transition-state theory on r²SCAN+rVV10 gives one H2O molecule in amorphous phase of ZnSnO3 (remark: not checked against measurements; a learned potential made the glass; for the intact gas, which may also react with the glass; may be too low, as a cell with no path isn't counted; uncertain by an order of magnitude or more; a real film may be far more permeable) a log₁₀ P in mol/(m·s·Pa) at 200 °C (dilute gas, median over one cell) of -43.9 and a log₁₀ P in mol/(m·s·Pa) at 400 °C (dilute gas, median over one cell) of -35.8.

rev-vdW-DF2//r²SCAN+rVV10 predicts that the removal of one surface atom as SiF(g) on 4H-SiC(000-1) with each top C singly capped by H, 6.1 H per nm² of which are replaced by F (cell area 0.98 nm²) (remark: not checked against measurements; a rebuilt layer, which a real surface needn't reach; an upper bound; on the hexagonally stacked one of this polytype's two terraces) has an E_removal (easiest site found, any ligands from the surface) of 8.69 eV.

DFT (r2SCAN) predicts that Mo_Zn-doped Zn2SnO4 (P4122) at 6.25% site fraction, 1.5×10²¹ Mo/cm³ (periodically repeated neutral dopants, site with 6 O neighbors, r2SCAN lattice constants of the pristine host, no SOC) (remark: not checked against measurements) has a M_rms·V_cell for dopant scattering of electrons (q = 0.81 Å⁻¹, states 1.69 eV from Ec) of 11 eV Å³.

RPBE on r²SCAN geometries predicts that Os on C's site in HfC in Fm-3m (remark: not checked against measurements) has a dissolution energy of Os with bulk Os and diamond as reference states of 7.56 eV.

r²SCAN molecular dynamics predicts that one impact of a neutral 25 eV Kr atom on initially bare Si(100), with buckled dimers (p(2×2)), after adding 10.2 Cl per nm² (incident along the normal, aimed at a point 0.1 Å from the highest Si atom, on a line that passes 1.85 Å from Cl 1.0 Å above the top and 0.10 Å from Si at the top, slab at 0 K, depths below the host's highest atom, negative above it) (remark: one trajectory, not a mean) has a depth z of the projectile 77.1 fs into the simulation of -1.20 Å, a depth z of the projectile 119.1 fs into the simulation of -1.33 Å, a depth z of the projectile 245.1 fs into the simulation of -1.95 Å, a depth z of the projectile 371.1 fs into the simulation of -2.65 Å, a depth z of the projectile 497.1 fs into the simulation of -3.92 Å and a depth z of the projectile 623.1 fs into the simulation of -5.36 Å.

r²SCAN+rVV10 on rescaled PBEsol geometries predicts that the step along [010] on the (100) surface of W in Im-3m (unreconstructed, one layer high, from the vicinal (901) surface with terraces 14.2 Å wide) (remark: this method missed its lab check; not converged with the slab's thickness or the k-mesh; the unreconstructed terrace may be unstable against steps) has an energy to form one repeat length of step edge of -120 meV and a step formation energy β per unit length of -38.0 meV/Å.

HSE06 ΔSCF on r²SCAN geometries gives a Zn atom (with a share of the trapped electrons; neighbours O at 1.96 and 2.06 Å; H at 2.23 Å; nearest metal Ga at 2.41 Å; 1.56 Å from the defect) at an O vacancy holding one H (charge -1; as H on metal; the missing O was bonded to 2 Ga and 1 Zn; nearest metals Zn at 1.6 Å, Ga at 1.7 Å, Ga at 1.9 Å, Ga at 3.2 Å and Ga at 3.2 Å) in amorphous oxide with a metal composition of In:Ga:Zn = 1:4:1 (remark: not checked against measurements; a learned potential made the glass; metals trap two of the electrons, and in HSE06 such forms are almost never as stable as charge +1; without the cell's charged background, about 0.2 eV higher per unit of positive charge) a zinc 2p core-level binding energy minus its mean value in the film without defects of 0.39 eV.

hybrid DFT (HSE06) predicts that Cd on Ti's site in tetragonal SrTiO3 in I4/mcm (net spin 1 μB at charge +1 and 0 μB at charge 0, in a metastable form at charge 0) (remark: depends on the cell's size; may include a distortion of the host itself; such values missed their lab check) has an effective mode energy in charge state +1, one-dimensional +1/0 configuration coordinate of 30 meV, a structural relaxation energy of the q = 0 state from the atomic positions of the q = +1 state of 1.53 eV, an electron–phonon coupling strength (Huang–Rhys factor) in charge state 0, from the geometry of charge state +1 of 44, an effective mode energy in charge state 0, one-dimensional +1/0 configuration coordinate of 30 meV and an emission bandwidth at 0 K for electron capture by a center of charge +1 of 0.62 eV.

optB88-vdW//rev-vdW-DF2 gives SiH3N(CH3)2 adsorbed on Si-terminated Mo3Si(110) precovered with 8.9 Cl per nm² (1.35 nm² cell) (remark: the same calculation in rev-vdW-DF2 missed its lab check on clean surfaces; it binds differently on the clean surface) a ΔΔE_ads vs. clean surface (positive = weaker binding) of 1.56 eV.

DFT-PBEsol gives polar orthorhombic (Pca21) HfO2 with Al on 6.25% of the cation sites and Ta on 6.25% of the cation sites ((001)-oriented film at -2% biaxial strain, single Hf28Al2Ta2O64 special quasirandom structure, lowest unconstrained polarization-switching path found for 32 formula units) (remark: not checked against measurements; the path passes a structure below both polar states) a ferroelectric switching energy barrier of 34.7 meV per formula unit.

r²SCAN+rVV10//rev-vdW-DF2 predicts that the reaction Mo(CH2CHCH2)4* → Mo(CH2CHCH2)3(CH2CHCH)* + H* on Mo(110) precovered with 2.9 CH2CHCH2 per nm² (1.75 nm² cell) (remark: the same calculation in rev-vdW-DF2 missed its lab check on clean surfaces' barriers; the layer rearranges into a higher form than its reference, and a lower one may exist; the search may have missed a lower arrangement of the layer; a lower path may have been missed) has a barrier height from the adsorbed reactant to the transition state of 0.72 eV.

PBE0-D3(BJ)/SMD//B3LYP-D4 gives the aqueous cleavage of the In-O bond of In(OH)2(H2O)-OSn(OH)3 (a cluster model of an oxide of In, Ga, Zn or Sn, such as IGZO or ITO) by water (hydrolysis in pure water, 3 additional explicit water molecules) (remark: this method missed its lab check; includes the metal's uptake of water; the metal may hold too few waters; forms with a further bridge, which can be much lower, were left out) a ΔG of the reactant complex vs. separated reactants (25 °C) of -75.7 kJ/mol, a relative Gibbs free energy of the In–O cleavage TS at 25 °C (separated reactants = 0) of -33.3 kJ/mol and a G(product complex) − G(separated reactants) at 25 °C of -58.0 kJ/mol.

harmonic transition-state theory on rev-vdW-DF2 predicts that RhCl(PF3)2(a) → RhCl(PF3)(a) + PF3(a) on aluminum-precovered rhodium (111) at 11.4 Al nm⁻² (A = 1.57 nm²) (remark: this method missed its lab check on clean surfaces' barriers; the surface itself rearranges; the layer rearranges into a lower form than its reference; an adsorbed state may be short-lived; it may split as it lands; counts from the reactant's rearranged layer; the top may be too high, as its layer is in a higher form than the reactant's; the search may have missed a lower arrangement of the layer; may be too fast, as any rise to the separated fragments isn't counted) has a log10(kf/s⁻¹) at 200 °C of 1.7, a log10(kf/s⁻¹) at 300 °C of 3.8 and a log10(kf/s⁻¹) at 400 °C of 5.2.

r²SCAN+rVV10 predicts that the band of the Si-I stretch of I bonded to Si (mixed with the skeletal bend at SiH2 bonded to I and N; one mode per cell) at the reacting site after the step N-H* + SiH2I2 → N-SiH2I* + HI on (0001)-oriented β-Si3N4 with 6.0 NH2 and 6.0 NH surface species per nm² (simulation cell of 1.5 nm²) (remark: the product may have lower forms; less sure, as it couples to atoms that were held) has a share of the assigned vibration in the band of 71 %.

rev-vdW-DF2//r²SCAN+rVV10 predicts that the reaction Co* + HfCl4(g) → [1 Hf in Co's place, with 2 Cl adsorbed]* + CoCl2(g) at a top Co atom (originally bonded to 5 O) on unpassivated CoO(100) surface (cell area 1.42 nm²) (remark: not checked against measurements; its electronic state is in doubt) has a ΔE_conv of -1.74 eV.

DFT-PBEsol gives randomly placed F atoms on Co sites in cubic CoSi2 in No. 225 (c = 12.1/100 per lattice site, or 36% relative to Co sites only) (remark: the lattice partly rebuilt itself on relaxing; a cell changed shape, which a film might not allow) a r.m.s. atomic displacement √⟨u²⟩ relative to the lattice sites of 0.57 Å and an ε_max, largest principal strain against the volume-matched perfect crystal, in any cell, ±2 pp of 3.4 %.